{"formula": "AlHNNa", "sg": "#186", "xc": "LDA", "calculated band gap [eV]": 3.4}